Computed values

formula & space group & method & B_0 [GPa] \\
\hline
CsHPO3F & P-1 & r2SCAN & 17 \\
VSbO4 & P21/c & r2SCAN & 218 \\